Simulation summary

adsorbate-free Co (0001) facet, surface Co atom (bonded to H and 9 Co, and to C of the adsorbate; level with the adsorbate-free surface's top heavy atom) beside intact adsorbed CoCp2, adsorbed at an areal density of 1.19/nm² by r²SCAN on r²SCAN+rVV10 geometries (remark: partly dissociated, with a bond stretched by over 18%; at best metastable, as a reacted form is lower) -> ground-state Bader charge of Co 0.05 e, Co Bader charge (core-hole state, incl. hole charge) -0.05 e, ground-state μ_spin(Co) 1.77 μ_B, local spin moment of Co in the presence of the core hole 0.48 μ_B